First-principles data

Zr_Hf in tetragonal AlFe2Hf (P4/mmm) (Zr doping level: 25%) was studied in LDA, where its D(E) averaged from about 0.4 eV below to about 0.4 eV above E_F equals 1.125 states/eV per atom, its spin polarization P close to the Fermi level equals -28.65 %, its cell spin magnetic moment equals 2.258 μB and its largest atomic spin magnetic moment equals 0.332 μB.
Within rev-vdW-DF2, a sheet of ZrSeTe (C2/m) (1 layer) is found to have a D(E) averaged from about 0.2 eV below to about 0.2 eV above E_F of 0.174 states/eV per atom.
Within HSE06+BSE, monoclinic C3GaGeNSi2 (Pm) is found to have a 589 nm refractive index with excitonic contributions included of 2.716.
a tetragonal Al3Co4Fe(110) slab (P4/mmm) (10.0-Å-thick slab) was studied in PBEsol, where its D(E) averaged from about 0.2 eV below to about 0.2 eV above E_F equals 0.595 states/eV per atom, its spin polarization P close to the Fermi level equals -12.86 % and its largest atomic spin magnetic moment equals 2.850 μB.
Within PBEsol, orthorhombic AgAl2Co2CuNi2 (Cmmm) is found to have a volume of 11.9 Å^3/atom.
an orthorhombic Ba2Pt3(110) slab (Cmce) (7.3-Å-thick slab) was studied in r2SCAN, where its WF equals 2.88 eV.
an orthorhombic MoRhTi3(001) slab (Cmcm) (8.8-Å-thick slab) was studied in vdW-DF-C09, where its D(E) averaged from about 0.2 eV below to about 0.2 eV above E_F equals 0.927 states/eV per atom.
trigonal Ta3TiV8 (P3m1) was studied in r2SCAN, where its lattice parameter a equals 5.056 Å and its length of lattice vector c equals 8.040 Å.
Within r2SCAN, a neutral Pt vacancy in PtPd2Te6 (P-3m1) (36-atom cell, from the pure elements) is found to have a formation energy of 1.93 eV.
Within r²SCAN+D3(BJ), Si substituting for Sb in tetradymite-type Sb2SeTe2 (R-3m) (1 in 14) is found to have a substitution energy of 0.95 eV.
Neutral v_Ni (5-fold site) in tetragonal CuNi3Sb4Sr2 (P-4m2) (30-atom cell, chemical potentials of the pure elements) was studied in r2SCAN, where its formation energy equals 0.45 eV.
Within PBEsol, VW2GeSi5 (I4mm) (remark: without LO-TO splitting) is found to have a highest Γ-point phonon frequency of 428 cm^-1.
Within r²SCAN+SOC, monoclinic Sb3SnTe6 (Cm) (remark: doubtful: it includes the strain energy of another functional's geometry) is found to have a formation enthalpy of -0.14 eV per atom.
tetragonal Ga4InSb5 (I-4) was studied in r2SCAN, where its conduction-band effective mass equals 0.02 m0.
The (110) surface of LiLuNiGe (F-43m) (4.3 Å film) was studied in r2SCAN, where its calculated VBM–CBM gap equals 0.00 eV.
Within r2SCAN, trigonal Bi3S18SbSi6 (P3) is found to have a volume of 26.7 Å^3/atom.
Within HISS, a sheet of monoclinic ClSbSe (C2/m) (1L) is found to have a calculated VBM–CBM gap of 2.06 eV.
Within MS0, Si2Te3 (P-31m) is found to have a D(E) averaged from about 0.4 eV below to about 0.4 eV above E_F of 0.290 states/eV per atom.
Within HSE06, Si_Sb (4-fold site) in orthorhombic CuLaPdSb2 (Cmme) (1 of 12 replaced) is found to have a substitution energy of 0.31 eV.
A sheet of rhombohedral scandium triiodide (ScI3) (R-3) (1L) was studied in rVV10, where its EA equals 4.27 eV.
a tetragonal BaScSi(101) slab (P4/nmm) (8.0-Å-thick slab) was studied in PBEsol, where its WF equals 3.55 eV.
Within HSE06, a trigonal Cu2Pt(11-20) slab (P-3m1) (5.3-Å-thick slab) is found to have a WF of 4.63 eV.
Within PBEsol, orthorhombic Ga4InP4Sb (Imm2) is found to have a formation enthalpy of -0.27 eV per atom.
Within r2SCAN, an orthorhombic TaTiW4(100) slab (Cmmm) (8.9-Å-thick slab) is found to have a WF of 4.76 eV.
Within MACE-MPA-0 (machine-learned potential), Sr2AgPdNi7Au (P-6m2) is found to have a compression modulus of 97 GPa.
Within r2SCAN, Fe_Si in hexagonal Hf5Si3 (P6_3/mcm) (Fe doping level: 5.56%) is found to have a lattice parameter a of 7.858 Å, a length of lattice vector c of 5.499 Å, a ⟨d⟩ from the doped site to its 11 NNs of 2.857 Å and a per-atom volume change ΔV/V_0 of 0.176 %.
Within PBEsol, hexagonal Hf3In3Ti2 (P6_3/mcm) is found to have a volume of 20.1 Å^3/atom.
Within PBEsol+DMFT, neutral Ca_Co in double perovskite Ca2CoO6Te (supercell size: 40 atoms) is found to have a long-time d-shell moment in the paramagnet (maximum over sites) of 2.861 μB and a largest instantaneous d-shell moment m_inst of 2.887 μB.
Neutral v_Hf in orthorhombic AlHf2Pt2Sb (Fdd2) (supercell size: 24 atoms) was studied in r2SCAN (remark: doubtful: the moment doesn't fit the electron count, so bands are partly filled on this k-mesh), where its cell spin magnetic moment equals 1.004 μB and its largest atomic spin magnetic moment equals 0.060 μB.
Within HSE06, N_O (site 2 of 3) in orthorhombic AsLi2NaO4 (Pmn2_1) (1 of 16 replaced) is found to have a calculated width of the largest electronic gap close to E_F of 2.867 eV, a calculated ε(lowest unoccupied) − ε(highest occupied) of 2.867 eV, a cell spin magnetic moment of 1 μB and a largest atomic spin magnetic moment of 0.634 μB.
orthorhombic Co2IrRhZr4 (Amm2) was studied in r2SCAN, where its polycrystalline transverse sound velocity equals 2.460 km s⁻¹ and its θ_D from the mean sound velocity equals 318.4 K.
Neutral Se_C in CHf2Se MAX phase (32-atom cell, chemical potentials of the pure elements) was studied in HSE06 (remark: doubtful: it includes the strain energy of another functional's geometry), where its formation energy equals 2.44 eV.